Relaxed structures from a DFT study of Ge on P's site at the P core of the 90° Shockley partial in InP (F-43m)

They can include metastable forms and reference structures, such as a clean host or a free molecule. Learned potentials proposed many of the starting structures, and made any amorphous part.

The defect in the dipole's cell (GeIn288P287, charge +1, net moment 2 μB), relaxed in r2SCAN:
576
Lattice="20.4103 -20.5032 0.021 22.9027 20.5032 -0.0398 0 0 16.707" pbc="T T T"
In 23.614 -16.656 0.016
In 18.7 -13.244 0.011
P 11.413 -10.677 0.024
P 28.308 -7.255 -0.003
In 8.953 -6.378 0.016
In 30.71 -6.409 0.014
P 37.699 -3.928 0.002
P 8.864 -3.812 0.017
P 30.791 -3.85 -0.005
In 3.966 -2.983 0.011
In 1.121 0.427 0.008
P 36.886 2.934 -0.001
In 39.295 3.846 -0.021
In 17.369 3.896 -0.012
P 17.428 6.435 0
P 24.597 6.418 -0.01
P 31.874 6.365 0.04
In 34.302 7.238 -0.008
In 19.828 7.28 -0.009
In 27.022 7.261 -0.005
P 12.65 9.802 -0.015
P 19.838 9.829 0
P 27.052 9.825 -0.007
In 15.048 10.631 0.035
In 22.235 10.692 -0.012
In 29.471 10.68 0.006
P 22.183 13.249 -0.016
P 29.443 13.248 -0.013
In 17.394 14.032 -0.003
In 24.587 14.102 -0.02
P 24.46 16.659 -0.036
In 19.643 17.492 -0.026
P 3.555 -0.443 0.077
In 8.255 0.433 0.057
In 14.638 0.631 0.143
In 31.862 3.783 0.102
P 15.013 13.168 0.094
In 33.207 -3.072 0.26
P 33.981 -0.608 0.931
In 11.931 0.63 1.625
P 36.049 -0.631 1.775
P 12.739 -3.751 1.94
In 12.665 -6.338 2.034
P 30.04 -0.488 1.992
In 25.364 0.446 1.992
P 11.415 3.085 2.027
In 6.749 3.906 2.041
In 9.056 7.302 2.03
P 17.634 -17.51 2.097
In 20.04 -16.65 2.102
P 19.917 -14.096 2.097
P 27.083 -14.055 2.071
In 15.026 -13.281 2.099
In 22.319 -13.241 2.095
P 15.035 -10.698 2.094
P 22.288 -10.684 2.088
P 29.449 -10.667 2.076
In 31.858 -9.88 2.084
In 10.209 -9.782 2.116
In 17.461 -9.838 2.095
In 24.685 -9.816 2.088
P 17.516 -7.267 2.097
P 24.723 -7.263 2.082
P 31.846 -7.348 2.087
P 10.224 -7.191 2.104
In 19.943 -6.417 2.089
In 27.124 -6.412 2.079
P 20.092 -3.854 2.091
P 27.23 -3.857 2.068
P 5.229 -3.817 2.109
In 36.524 -3.148 2.112
In 15.251 -2.975 2.053
In 22.52 -2.975 2.076
In 29.633 -3.029 2.079
In 7.648 -2.924 2.14
P 15.83 -0.458 2.11
P 22.919 -0.432 2.056
In 4.806 0.433 2.136
In 18.239 0.435 2.072
In 40.876 0.446 2.056
P 4.397 2.975 2.076
P 18.491 2.982 2.075
P 25.698 2.992 2.061
In 35.539 3.707 2.08
In 28.163 3.819 2.065
In 20.898 3.856 2.072
In 13.784 3.973 2.077
P 35.504 6.309 2.069
P 20.999 6.41 2.08
P 28.235 6.39 2.081
P 13.839 6.493 2.083
In 30.67 7.235 2.131
In 16.25 7.272 2.093
In 23.405 7.28 2.078
P 16.25 9.809 2.117
P 23.435 9.839 2.079
P 30.698 9.819 2.097
In 18.64 10.668 2.092
In 25.847 10.695 2.079
P 18.59 13.216 2.094
P 25.813 13.258 2.072
In 20.975 14.087 2.078
In 28.227 14.124 2.077
P 20.848 16.641 2.063
In 23.233 17.509 2.055
P 22.875 20.058 2.062
In 34.229 -6.527 2.219
P 33.026 2.882 2.241
P 7.277 -0.377 2.253
P 34.166 -3.993 2.399
In 32.354 0.405 2.642
P 12.355 -0.464 3.904
In 28.828 0.423 4.031
In 37.105 0.424 4.005
In 11.617 -2.94 4.094
P 26.433 -0.437 4.125
P 39.588 -0.438 4.069
P 14.929 2.989 4.128
In 39.29 3.832 4.135
In 24.497 3.857 4.149
In 10.239 3.976 4.138
P 10.253 6.504 4.121
P 24.449 16.65 4.147
In 19.646 17.525 4.139
P 21.239 -17.521 4.189
In 23.632 -16.659 4.191
P 16.277 -14.11 4.182
P 23.51 -14.107 4.184
In 18.696 -13.253 4.182
In 25.898 -13.242 4.177
P 11.416 -10.69 4.195
P 18.678 -10.691 4.178
P 25.856 -10.694 4.175
In 28.249 -9.858 4.168
In 13.831 -9.791 4.174
In 21.091 -9.835 4.177
P 21.141 -7.275 4.172
P 28.25 -7.321 4.171
P 13.859 -7.201 4.153
In 30.663 -6.58 4.183
In 16.307 -6.385 4.178
In 23.548 -6.404 4.169
In 9.023 -6.261 4.195
P 30.639 -4.061 4.16
P 37.713 -3.908 4.213
P 16.422 -3.811 4.181
P 23.686 -3.848 4.162
P 9.056 -3.648 4.201
In 3.947 -2.991 4.189
In 18.894 -2.985 4.17
In 26.096 -2.984 4.155
P 3.584 -0.443 4.194
P 19.312 -0.443 4.2
In 1.165 0.433 4.167
In 14.721 0.435 4.21
In 21.759 0.438 4.159
P 29.349 2.946 4.18
P 22.068 2.986 4.159
P 36.854 2.968 4.151
P 7.87 3.104 4.153
In 17.324 3.848 4.161
P 31.872 6.347 4.24
P 17.412 6.396 4.177
P 24.606 6.419 4.162
In 34.305 7.221 4.163
In 12.649 7.316 4.168
In 19.811 7.258 4.169
In 27.03 7.276 4.164
P 12.641 9.845 4.172
P 19.831 9.809 4.175
P 27.074 9.847 4.164
In 15.053 10.627 4.209
In 22.228 10.681 4.17
In 29.494 10.728 4.173
P 22.18 13.236 4.165
P 29.503 13.311 4.16
In 17.399 14.045 4.19
In 24.581 14.094 4.159
In 31.849 3.763 4.326
P 15.029 13.161 4.263
In 8.348 0.591 4.398
In 32.928 -3.12 4.482
P 32.246 -0.632 5.125
In 10.847 0.62 5.633
P 30.166 -0.629 5.948
P 36.132 -0.501 6.141
P 20.099 -3.853 6.248
In 29.588 -3.123 6.24
P 22.919 -0.437 6.245
In 40.832 0.431 6.158
In 25.338 0.459 6.235
P 25.677 3.003 6.247
P 11.428 3.055 6.177
In 20.891 3.847 6.248
In 28.126 3.849 6.243
In 13.8 3.901 6.203
P 13.835 6.439 6.236
In 9.059 7.299 6.224
P 25.805 13.241 6.246
In 28.217 14.1 6.244
P 20.843 16.653 6.232
In 23.229 17.522 6.233
P 22.87 20.073 6.203
P 17.607 -17.52 6.267
In 20.022 -16.664 6.273
P 19.905 -14.106 6.273
P 27.084 -14.059 6.28
In 22.31 -13.251 6.271
In 15.069 -13.236 6.271
P 15.052 -10.666 6.258
P 22.279 -10.693 6.268
P 29.45 -10.666 6.261
In 31.854 -9.86 6.288
In 10.212 -9.784 6.281
In 17.477 -9.825 6.264
In 24.676 -9.826 6.26
P 17.527 -7.26 6.253
P 24.708 -7.274 6.261
P 31.845 -7.327 6.297
P 10.227 -7.192 6.279
In 19.953 -6.413 6.257
In 27.111 -6.442 6.264
In 12.666 -6.333 6.264
P 27.19 -3.891 6.258
P 5.207 -3.847 6.269
P 12.735 -3.74 6.27
In 15.235 -2.956 6.295
In 22.528 -2.98 6.251
In 36.506 -3.047 6.279
In 7.615 -2.939 6.272
In 4.659 0.43 6.324
In 18.134 0.433 6.293
P 4.389 2.982 6.269
P 18.475 2.974 6.253
In 35.637 3.833 6.28
In 6.75 3.899 6.268
P 20.996 6.403 6.257
P 28.225 6.412 6.258
P 35.554 6.397 6.255
In 16.236 7.26 6.264
In 23.404 7.269 6.251
In 30.656 7.266 6.299
P 16.246 9.8 6.292
P 23.432 9.828 6.256
P 30.694 9.841 6.267
In 18.64 10.654 6.265
In 25.845 10.68 6.253
P 18.599 13.201 6.268
In 20.976 14.096 6.25
In 34.238 -6.517 6.366
P 7.044 -0.438 6.356
P 15.664 -0.409 6.396
P 33.216 2.935 6.42
P 34.187 -3.977 6.485
In 33.843 0.454 6.826
P 10.702 -0.425 8.043
P 26.616 -0.429 8.249
In 29.119 0.425 8.203
In 37.358 0.397 8.184
In 28.274 -9.806 8.347
P 13.892 -7.243 8.329
In 16.332 -6.415 8.349
P 16.476 -3.854 8.343
P 23.691 -3.839 8.342
In 18.926 -3.002 8.344
In 26.102 -2.958 8.343
In 11.286 -2.94 8.271
P 19.342 -0.463 8.335
P 39.754 -0.453 8.289
In 21.754 0.441 8.323
P 36.88 2.934 8.35
P 7.94 2.991 8.334
P 22.065 2.987 8.337
P 29.386 2.973 8.304
P 14.95 3.135 8.335
In 39.291 3.844 8.329
In 10.282 3.925 8.268
In 17.369 3.897 8.342
In 24.491 3.865 8.338
P 24.596 6.42 8.345
P 10.255 6.458 8.303
In 34.303 7.243 8.346
In 12.654 7.27 8.325
In 19.828 7.28 8.347
P 12.65 9.802 8.337
P 27.053 9.826 8.347
In 22.236 10.692 8.344
P 22.184 13.249 8.341
P 29.443 13.248 8.341
In 17.393 14.032 8.35
In 24.588 14.101 8.335
P 24.461 16.658 8.321
In 19.64 17.495 8.326
P 21.224 -17.523 8.364
In 23.614 -16.655 8.37
P 16.281 -14.097 8.364
P 23.511 -14.098 8.361
In 18.699 -13.245 8.363
In 25.889 -13.195 8.351
P 11.414 -10.674 8.375
P 18.675 -10.681 8.358
P 25.873 -10.65 8.351
In 13.84 -9.818 8.353
In 21.089 -9.828 8.355
P 21.136 -7.266 8.351
P 28.304 -7.258 8.354
In 8.954 -6.377 8.37
In 23.547 -6.399 8.35
In 30.706 -6.419 8.377
P 30.781 -3.86 8.365
P 37.695 -3.927 8.356
P 8.864 -3.811 8.371
In 3.966 -2.983 8.366
P 3.554 -0.443 8.431
In 1.121 0.427 8.365
In 8.253 0.433 8.411
In 31.865 3.793 8.449
P 17.428 6.435 8.353
P 31.875 6.372 8.38
In 27.022 7.263 8.352
P 19.838 9.828 8.357
In 15.047 10.633 8.379
In 29.472 10.681 8.361
P 15.011 13.171 8.433
In 14.637 0.631 8.498
In 33.184 -3.074 8.649
P 33.916 -0.599 9.253
In 11.934 0.63 9.976
P 35.992 -0.631 10.101
P 12.741 -3.75 10.293
P 30.066 -0.494 10.347
In 25.37 0.445 10.335
P 17.629 -17.51 10.448
P 19.914 -14.097 10.449
P 27.08 -14.059 10.424
In 22.317 -13.242 10.448
P 15.038 -10.692 10.448
P 22.285 -10.686 10.441
P 29.446 -10.674 10.429
In 31.855 -9.888 10.438
In 17.463 -9.835 10.449
In 24.683 -9.818 10.442
P 31.841 -7.361 10.445
P 17.517 -7.265 10.45
P 24.72 -7.265 10.436
In 19.945 -6.416 10.442
In 27.121 -6.413 10.439
In 12.665 -6.337 10.387
P 20.094 -3.853 10.443
P 27.229 -3.859 10.426
In 15.252 -2.974 10.406
In 22.522 -2.975 10.427
P 22.923 -0.432 10.4
In 18.241 0.436 10.427
In 40.857 0.444 10.403
P 4.396 2.974 10.431
P 18.491 2.983 10.429
P 25.705 2.991 10.411
P 11.415 3.084 10.38
In 35.532 3.725 10.429
In 28.174 3.815 10.427
In 6.748 3.904 10.395
In 20.899 3.856 10.428
In 13.784 3.974 10.43
P 35.511 6.324 10.422
P 21 6.41 10.435
P 28.24 6.387 10.433
P 13.838 6.493 10.436
In 9.054 7.296 10.382
In 16.249 7.274 10.445
In 23.406 7.28 10.435
P 23.435 9.838 10.435
P 30.701 9.816 10.449
In 18.638 10.67 10.445
In 25.848 10.695 10.435
P 18.586 13.218 10.448
P 25.814 13.258 10.427
In 20.972 14.089 10.431
In 28.228 14.122 10.432
P 20.843 16.644 10.415
In 23.228 17.51 10.407
P 22.861 20.058 10.411
In 20.036 -16.652 10.455
In 15.03 -13.273 10.454
In 10.21 -9.781 10.47
P 10.225 -7.19 10.457
P 5.23 -3.818 10.464
In 36.5 -3.146 10.457
In 29.632 -3.027 10.459
In 7.648 -2.924 10.494
P 15.832 -0.458 10.464
In 4.805 0.432 10.49
In 30.677 7.23 10.485
P 16.247 9.811 10.465
In 34.227 -6.545 10.566
P 7.276 -0.378 10.607
P 33.036 2.919 10.563
P 34.163 -4.026 10.753
In 32.386 0.446 11.059
P 12.354 -0.464 12.257
In 11.618 -2.941 12.447
P 39.568 -0.436 12.415
In 28.824 0.408 12.385
In 37.071 0.421 12.362
P 21.234 -17.524 12.541
In 23.628 -16.663 12.544
P 16.278 -14.111 12.535
P 23.506 -14.111 12.537
In 18.695 -13.255 12.535
In 25.894 -13.249 12.53
P 11.418 -10.685 12.549
P 18.677 -10.692 12.532
P 25.848 -10.703 12.528
In 28.242 -9.87 12.522
In 13.833 -9.787 12.527
In 21.089 -9.837 12.53
P 21.138 -7.277 12.526
P 28.237 -7.339 12.526
P 13.861 -7.198 12.507
In 30.648 -6.589 12.537
In 16.309 -6.383 12.531
In 23.544 -6.406 12.523
In 9.023 -6.263 12.549
P 30.642 -4.085 12.52
P 23.68 -3.85 12.514
P 16.424 -3.81 12.534
In 3.945 -2.991 12.543
In 18.896 -2.984 12.523
In 26.09 -2.985 12.511
P 3.579 -0.443 12.546
P 26.419 -0.44 12.466
In 1.159 0.43 12.515
In 21.768 0.436 12.51
P 29.367 2.937 12.531
P 14.928 2.989 12.482
P 22.073 2.985 12.512
P 36.844 2.971 12.499
P 7.87 3.102 12.506
In 39.282 3.829 12.486
In 17.323 3.85 12.515
In 24.504 3.852 12.502
In 10.239 3.974 12.492
P 17.41 6.398 12.53
P 24.61 6.415 12.515
P 10.252 6.501 12.474
In 34.306 7.227 12.518
In 12.647 7.314 12.522
In 19.81 7.259 12.523
In 27.035 7.273 12.517
P 12.64 9.841 12.526
P 19.829 9.811 12.529
P 27.076 9.844 12.518
In 22.226 10.681 12.523
In 29.498 10.722 12.528
P 22.178 13.237 12.518
P 29.504 13.307 12.514
In 17.391 14.053 12.541
In 24.579 14.094 12.512
P 24.446 16.65 12.499
In 19.634 17.529 12.489
P 37.701 -3.898 12.56
P 9.056 -3.649 12.555
P 19.319 -0.443 12.552
In 14.721 0.436 12.564
P 31.878 6.346 12.594
In 15.053 10.622 12.562
P 15.028 13.151 12.613
In 31.876 3.755 12.683
In 32.935 -3.099 12.821
In 8.35 0.59 12.75
Ge 32.297 -0.627 13.499
In 10.849 0.621 13.987
P 30.068 -0.63 14.341
P 36.157 -0.491 14.529
In 40.826 0.428 14.503
P 11.428 3.056 14.532
P 17.602 -17.522 14.619
In 20.017 -16.667 14.625
P 19.902 -14.109 14.627
P 27.082 -14.062 14.633
In 22.307 -13.255 14.625
In 15.077 -13.226 14.624
P 15.056 -10.658 14.612
P 22.275 -10.698 14.622
P 29.449 -10.671 14.614
In 31.852 -9.862 14.642
In 10.213 -9.784 14.636
In 17.481 -9.821 14.617
In 24.671 -9.832 14.614
P 17.528 -7.257 14.607
P 24.7 -7.282 14.615
P 31.846 -7.332 14.647
P 10.227 -7.192 14.634
In 27.102 -6.451 14.616
In 19.954 -6.412 14.611
In 12.666 -6.333 14.618
P 20.098 -3.853 14.602
P 27.176 -3.906 14.611
P 5.207 -3.848 14.621
P 12.736 -3.74 14.623
In 29.568 -3.115 14.579
In 15.237 -2.956 14.649
In 22.527 -2.98 14.604
In 36.498 -3.04 14.635
In 7.615 -2.94 14.625
P 22.921 -0.439 14.6
In 18.139 0.433 14.645
In 25.343 0.453 14.587
P 4.388 2.981 14.621
P 18.476 2.975 14.606
P 25.686 2.999 14.6
In 20.893 3.845 14.6
In 28.139 3.843 14.589
In 6.75 3.897 14.621
In 13.8 3.901 14.557
In 35.647 3.853 14.636
P 13.834 6.439 14.591
P 20.996 6.402 14.609
P 28.229 6.408 14.612
P 35.565 6.415 14.608
In 9.058 7.296 14.578
In 16.235 7.261 14.619
In 23.406 7.267 14.602
P 16.244 9.8 14.649
P 23.432 9.826 14.608
P 30.696 9.835 14.623
In 18.637 10.657 14.617
In 25.845 10.679 14.605
P 18.594 13.204 14.618
P 25.804 13.241 14.598
In 20.972 14.098 14.602
In 28.217 14.098 14.596
P 20.838 16.655 14.58
In 23.225 17.522 14.584
P 22.867 20.072 14.553
In 34.245 -6.534 14.725
P 7.045 -0.438 14.709
P 15.667 -0.409 14.749
In 4.658 0.429 14.675
In 30.662 7.258 14.655
P 34.197 -4.01 14.823
P 33.241 2.971 14.797
In 33.854 0.47 15.225
P 10.705 -0.425 16.396
In 29.092 0.419 16.52
In 37.394 0.402 16.547
In 11.286 -2.94 16.625
P 26.595 -0.429 16.623
In 10.283 3.925 16.623
P 21.223 -17.523 16.716
P 16.283 -14.096 16.718
P 23.512 -14.099 16.715
In 25.89 -13.195 16.705
P 18.675 -10.681 16.712
P 25.875 -10.649 16.704
In 13.839 -9.819 16.707
In 21.089 -9.829 16.71
In 28.276 -9.804 16.699
P 21.134 -7.267 16.706
P 13.892 -7.244 16.683
In 16.331 -6.416 16.703
In 23.544 -6.401 16.704
P 16.476 -3.854 16.698
P 23.685 -3.84 16.698
In 18.926 -3.002 16.699
In 26.096 -2.959 16.69
P 19.344 -0.463 16.69
P 39.783 -0.454 16.651
In 21.758 0.439 16.678
P 7.941 2.992 16.688
P 22.066 2.986 16.69
P 29.382 2.967 16.664
P 14.95 3.134 16.689
In 24.493 3.862 16.686
P 10.255 6.459 16.658
In 12.653 7.271 16.68
